ZrHfAs₂Te₂ (space group Imm2, #44) | r2SCAN | reflectance at a wavelength of 450 nm: 40 % | reflectance at a wavelength of 550 nm: 38 % | reflectance at a wavelength of 633 nm: 41 % | reflectance at a wavelength of 650 nm: 41 %
Al₃Sc₃C (space group Fd3̄m, #227) | r2SCAN | reflectance at a wavelength of 450 nm: 55 % | reflectance at a wavelength of 550 nm: 53 % | reflectance at a wavelength of 633 nm: 50 % | reflectance at a wavelength of 650 nm: 50 %
Sn₂Cu₅Ti (space group P4/mmm, #123) | r2SCAN | reflectance at a wavelength of 450 nm: 58 % | reflectance at a wavelength of 550 nm: 59 % | reflectance at a wavelength of 633 nm: 58 % | reflectance at a wavelength of 650 nm: 58 %
Mo₃W₆Nb₂ (space group C2/m, #12) | r2SCAN | reflectance at a wavelength of 450 nm: 56 % | reflectance at a wavelength of 550 nm: 58 % | reflectance at a wavelength of 633 nm: 60 % | reflectance at a wavelength of 650 nm: 61 %